gas-phase reaction ScCl2Br → ScCl2 + Br / a collision-limit estimate on r²SCAN-D4//PBE0-D3(BJ) (remark: not checked against measurements) / log10 of an upper bound on the high-pressure rate constant in s⁻¹ (200 °C): -31.9 / log10 of an upper bound on the high-pressure rate constant in s⁻¹ (300 °C): -23.5 / log10 of an upper bound on the high-pressure rate constant in s⁻¹ (400 °C): -17.5
InGaZnO4 in a low-density amorphous state at 5.24 g/cm³, Ga atom (bonded to 4 O; 3.33 Å from the defect) at an O vacancy holding one H (charge +1; as H on metal; the missing O was bonded to 1 In, 1 Ga and 1 Zn; nearest metals In at 2.1 Å, Zn at 2.4 Å, Ga at 3.3 Å, In at 3.5 Å and Zn at 3.7 Å) / LAK on r²SCAN geometries (remark: such values missed their lab check; a learned potential made the glass; includes a lasting rearrangement of the glass) / quadrupole coupling C_Q of ⁷¹Ga: 14.8 MHz
Al(acac)Cl adsorbed on Al/Co-terminated CoAl(110), acac: acetylacetonate / RPBE//rev-vdW-DF2 (remark: the same calculation in rev-vdW-DF2 missed its lab check; the program warned about an electronic state) / formation energy (against Al(s), CH4(g), H2O(g), HCl(g) and H2(g)): 3.35 eV
O interstitial near the amorphous Al2O3/amorphous InGaZnO4 interface, within amorphous InGaZnO4, 1.5 Å off interface 1, attached to 1 O in charge state q = +2, to 1 Al and 1 Ga in charge state q = -2 / TASK (remark: one site in one model; one charge is only metastable; includes a wider rearrangement of the stack; the defect moves or rebonds away from this site; not converged with the cell's size; its depth differs with its charge; the same calculation in HSE06 missed its lab check) / transition level above valence band of amorphous InGaZnO4 (-1/-2): -1.16 eV
Al7InN8 [Cm], Zr_Al defect, ordered alloy, Wyckoff position 4b, coordinated by 4 N at an average distance of 1.90 Å / r²SCAN with HSE06 band edges + a polaron self-interaction correction (remark: this method missed its lab check on levels) / zero phonon line (hole capture at charge 0): 3.89 eV / relaxation energy (hole capture at charge 0): 0.77 eV / mean phonon energy (hole capture at charge 0): 73 meV / lower bound on the Huang Rhys factor (hole capture at charge 0): 10.7 / classical barrier to nonradiative capture (hole capture at charge 0): 3.13 eV / emission width at 300 K (hole capture at charge 0): 0.59 eV
gas-phase protolysis Al(CH3CH(CH3)O)(CH3)2 + HCOOH → Al(CH3CH(CH3)O)(HCOO)(CH3) + CH4 / ωB97M-V//ωB97X-D3(BJ) / Eckart tunneling factor at the highest transition state (100 °C): 1 / Eckart tunneling factor at the highest transition state (200 °C): 1 / Eckart tunneling factor at the highest transition state (300 °C): 1 / Eckart tunneling factor at the highest transition state (400 °C): 1
wurtzite AlN with P on 4.17% of the anion sites, stress-free, Al48P2N46 cell / r²SCAN+rVV10 / mean Bader charge of Al: 2.49 e / mean Bader charge of N: -2.50 e / mean Bader charge of P: -2.38 e
monoclinic hafnium(IV) oxide [P21/c], H_i–Ba_Hf complex, charge -3, C1 symmetry, local vibrational mode: the highest of 3 / r2SCAN meta-GGA (remark: may depend on the cell's size and k-points) / share of the mode's kinetic energy (on the defect's H): 0.97
gas-phase reaction Ni(EtCp)2 + H2O → Ni(EtCp)(OH) + EtCpH / r²SCAN-D4//PBE0-D3(BJ) (remark: not checked against measurements) / reaction enthalpy at 298 K: 97.9 kJ/mol
a free-standing (10-10) film of 3 cation layers cut from wurtzite (P63mc) GaN, bare / HSE06 on r²SCAN+rVV10 geometries (remark: this method missed its lab check; the k-mesh can miss a band edge) / ionisation energy (from the bulk band edge, mean of both faces): 6.51 eV
O vacancy with added NH near the interface of amorphous Al2O3 on amorphous InGa3Zn2O8, in the amorphous Al2O3, 0.7 Å away from interface 1 / TASK (remark: one site in one model; one charge is only metastable; the glass itself may hold the carrier; includes a wider rearrangement of the stack; the same calculation in HSE06 missed its lab check) / transition level above valence band of amorphous InGa3Zn2O8 (+1/0): -0.50 eV
bare (111) face of platinum, reaction MoCl5 → MoCl4* + Cl* at a full inhibitor layer of acetylacetone (enol) (bound by Hacac → C5H7O2* + ½ H2; 2.4 per nm²), less one molecule per cell,, slab cell with a surface area of 1.67 nm² / rev-vdW-DF2//r²SCAN+rVV10 (remark: not checked against measurements) / transition-state energy (relative to the separated reactants): -2.03 eV / shift of the transition-state energy by the inhibitor (inhibited less uninhibited surface, each at its best site): 0.33 eV / reaction energy (from the separated reactants to the adsorbed products): -2.28 eV
CHNH2* → NH2* + CH* on Mo(111) / r²SCAN+rVV10//rev-vdW-DF2 (remark: the same calculation in rev-vdW-DF2 missed its lab check) / activation barrier from the adsorbed reactant: 0.46 eV
H-terminated Si(100)-(2×1), one H per dimer atom, etch step (*Si)2SiF2 + H2O(g) → (*Si)SiF2(OH) + *SiH (H2O breaking the Si-Si back bond; once the site has reacted with 1 HF), A = 1.18 nm² per surface cell / transition-state theory on HSE06-D3(BJ)//r²SCAN+rVV10 (remark: r2SCAN+rVV10 missed its lab check on barriers) / log10 of the rate of crossing the barrier in s⁻¹ (from the gas at 1 Torr, per free site, 25 °C): -15.4 / log10 of the rate of crossing the barrier in s⁻¹ (from the gas at 1 Torr, per free site, 250 °C): -8.0 / log10 of the rate of crossing the barrier in s⁻¹ (from the gas at 1 Torr, per free site, 600 °C): -4.0 / log10 of the rate constant of crossing the barrier in s⁻¹ (from the adsorbed state, 25 °C): -8.7 / log10 of the rate constant of crossing the barrier in s⁻¹ (from the adsorbed state, 250 °C): -0.3
gaseous SeO2Cl, name: chlorodioxoselenium / ωB97M-V without VV10//ωB97X-D3(BJ) (remark: not checked against measurements) / mean static electronic polarizability: 8.07 Å³
NiAl(110) bearing 4.3 Cl per nm² on the terrace, etch step *NiCl + *Cl → NiCl2(g) (the Ni is an adatom, and takes Cl from the terrace), A = 0.92 nm² per surface cell / rev-vdW-DF2//r²SCAN+rVV10 (remark: not checked against measurements; the product is barely a minimum) / reaction energy (to the adsorbed products, before desorption): 0.25 eV
amorphous Ga-Zn oxide (Ga:Zn = 1:1), Zn atom (neighbours O at 1.99, 2.00, 2.02, 2.26 and 2.35 Å; nearest metal Ga at 2.87 Å; 4.2 Å from the defect) at an O vacancy (charge +1; the missing O was bonded to 1 Ga and 2 Zn; nearest metals Ga at 1.5 Å, Zn at 2.1 Å, Zn at 2.2 Å, Ga at 2.9 Å and Ga at 3.2 Å) / r2SCAN meta-GGA (remark: a learned potential made the glass; this form is never the stable one in HSE06) / net s spin on the atom (in its PAW sphere): 0.003 electrons / net p spin on the atom (in its PAW sphere): 0.001 electrons / net d spin on the atom (in its PAW sphere): 0.002 electrons
amorphous indium gallium zinc oxide with an atomic ratio of In:Ga:Zn = 5:1:3, O atom (bonded to 2 In and 2 Zn; 2.58 Å from the defect) at an O vacancy (charge +2; the missing O was bonded to 2 In and 1 Zn; nearest metals Zn at 2.2 Å, In at 2.3 Å, In at 2.7 Å, Zn at 3.2 Å and In at 3.3 Å) / LAK on r²SCAN geometries (remark: such values missed their lab check; a learned potential made the glass) / quadrupole coupling C_Q of ¹⁷O: 3.51 MHz
aqueous cleavage of the Si-C bond of Si(OH)3-CH2NH2 (a cluster model of a low-k film, as made or after a plasma) by acid hydrolysis with H3O⁺, plus 3 explicit H2O, etchant conc. 1 M, proceeding associatively / ωB97M-V/SMD//B3LYP-D4 (remark: this method missed its lab check; the change with temperature is unreliable) / Gibbs energy barrier at 80 °C (largest rise from the reactants or any minimum reached first): 160.9 kJ/mol / log10 of the Eyring rate per bond in s⁻¹ (80 °C, 1 mol/L of etchant): -10.9 / Gibbs energy barrier at 160 °C (largest rise from the reactants or any minimum reached first): 162.9 kJ/mol / log10 of the Eyring rate per bond in s⁻¹ (160 °C, 1 mol/L of etchant): -6.7
wurtzite zinc monoxide [P63mc], As_Zn defect, q = +3, defect density 1×10²⁰ cm⁻³, without phonon-carrier scattering, orientational average / r²SCAN + T-matrix and Boltzmann transport (remark: this method missed its lab check on dopants that give free carriers; the defect's scattering is probably a little low) / lattice thermal conductivity at 200 K: 37.5 W/(m K) / lattice thermal conductivity at 400 K: 20.2 W/(m K) / lattice thermal conductivity at 600 K: 13.8 W/(m K)
O vacancy with 2 added F atoms near the amorphous Al2O3/amorphous InGaZn4O7 interface, in the amorphous InGaZn4O7, 1.0 Å away from interface 1 / r2SCAN meta-GGA (remark: one site in one model; a lower structure may be missing; not checked against measurements) / passivation reaction energy (negative if exothermic) exchanging atoms with F2 molecules (Fermi level at mid-gap of amorphous InGaZn4O7): -6.18 eV / passivation reaction energy (negative if exothermic) from 2 HF, releasing H2 (Fermi level at mid-gap of amorphous InGaZn4O7): -0.55 eV
the gas-phase reaction WO2I2 + H2 → WO2HI + HI / PBE0-D3(BJ) (remark: not checked against measurements) / reaction enthalpy at 298 K: 119.8 kJ/mol / reaction entropy at 298 K and 1 bar: 37 J/(mol K)
amorphous indium gallium zinc oxide with an atomic ratio of In:Ga:Zn = 1:1:2, O atom (of those within 4 Å) whose 1s level changes most at an O vacancy (charge 0) / LAK on r²SCAN geometries (remark: such values missed their lab check; a learned potential made the glass; some sites may ionize in a larger cell; some sites aren't minima in HSE06; some sites include a lasting rearrangement of the glass) / size of the quadrupole coupling C_Q of ¹⁷O (mean over 21 sites): 2.69 MHz / size of the quadrupole coupling C_Q of ¹⁷O (lowest of 21 sites): 0.88 MHz / size of the quadrupole coupling C_Q of ¹⁷O (highest of 21 sites): 5.21 MHz / scatter (1σ) of the size of the quadrupole coupling C_Q of ¹⁷O (over 21 sites): 1.08 MHz / size of the quadrupole coupling C_Q of ¹⁷O (mean over the 4 sites where it's bonded to 1 In, 1 Ga and 2 Zn): 2.65 MHz / size of the quadrupole coupling C_Q of ¹⁷O (mean over the 3 sites where it's bonded to 1 In and 3 Zn): 1.32 MHz
isolated neutral Kr–Tc atom pair, lowest-energy state found, zero impact parameter, as a function of c.m. collision energy / scalar-relativistic ωB97M-V (remark: not checked against measurements) / distance of closest approach (at 1 eV): 2.382 Å / distance of closest approach (at 3 eV): 2.044 Å / distance of closest approach (at 10 eV): 1.726 Å / distance of closest approach (at 30 eV): 1.448 Å / distance of closest approach (at 100 eV): 1.152 Å / distance of closest approach (at 300 eV): 0.901 Å
Ruddlesden-Popper Sr4Ti3O10, (001) film at -2% biaxial strain, space group Cmce, the ideal Ruddlesden-Popper cell's axes a ≤ b / PBEsol on r²SCAN+rVV10 geometries (remark: this method missed its lab check) / optical permittivity along a: 5.80 / optical permittivity along b: 5.80 / optical permittivity along c: 5.45
isolated neutral Si–Re atom pair, lowest-lying state found, measured from the free-atom dissociation limit / scalar-relativistic LDA (remark: not checked against measurements) / interaction energy (0.6 Å apart): 809.7 eV / interaction energy (0.7 Å apart): 475.8 eV / interaction energy (0.8 Å apart): 292.7 eV
amorphous indium gallium zinc oxide with an atomic ratio of In:Ga:Zn = 3:2:1, In atom (neighbours O at 2.05, 2.07, 2.11, 2.18, 2.58 and 2.58 Å; nearest metal In at 3.32 Å; 3.31 Å from the defect) at interstitial H (charge 0; as H on metal; nearest metals Zn at 1.7 Å, Zn at 2.3 Å, Ga at 2.9 Å, Ga at 3.2 Å and Ga at 3.3 Å) / r2SCAN meta-GGA (remark: a learned potential made the glass; the structure isn't a minimum in HSE06; this form is never the stable one in HSE06) / net s spin on the atom (in its PAW sphere): -0.001 electrons / net p spin on the atom (in its PAW sphere): -0.001 electrons / net d spin on the atom (in its PAW sphere): 0.000 electrons
alpha-quartz silicon(IV) oxide, Cu_i–C_O complex, charge 0, spin 1/2, about C1 symmetry, nucleus: Si with 3 O at 1.63 to 1.65 Å and 1 C at 1.76 Å, 1.76 Å from the atom with the most spin, mean of 2 alike / PBEsol on HSE06 geometries / net spin on the atom (in its Voronoi cell): 0.027 electrons
CH3CH2I(ads) → C2H5(ads) + I(ads) on the Ru(0001) surface / optB88-vdW//rev-vdW-DF2 (remark: the same calculation in rev-vdW-DF2 missed its lab check; further bonds break past the saddle) / activation barrier from the adsorbed reactant: 0.11 eV / energy of the transition state relative to the gas-phase reactant: -1.28 eV
gas-phase reaction Ti(OiPr)4 + SiH4 → TiH(OiPr)3 + SiH3(OiPr) / PBE0-D3(BJ) (remark: not checked against measurements) / reaction enthalpy at 298 K: 73.1 kJ/mol / reaction entropy at 298 K and 1 bar: 62 J/(mol K)
bare (111) face of copper, reaction Hf(NMe2)4 → C8H23HfN4* + H* (by C-H scission; Hf(NMe2)4 = tetrakis(dimethylamido)hafnium) at a full inhibitor layer of 1,3-dimethylimidazol-2-ylidene (bound by IMe → C5H7N2* + ½ H2; 3.4 per nm²), slab cell with a surface area of 1.48 nm² / r²SCAN+rVV10 (remark: not checked against measurements; a product has no bond to the surface, and might desorb; the inhibitors move aside, over an unknown barrier) / reaction energy (from the separated reactants to the adsorbed products): 0.41 eV
Al2SiO5 in non-crystalline form, one Ar atom, most favorable site in one cell, center to nearest glass atom 2.45 Å before insertion, shortest contact after insertion 2.71 Å for Ar–O / r²SCAN on r²SCAN+rVV10 geometries (remark: not checked against measurements; a learned potential made the glass) / solution energy (from the free gas, negative if bound): 1.05 eV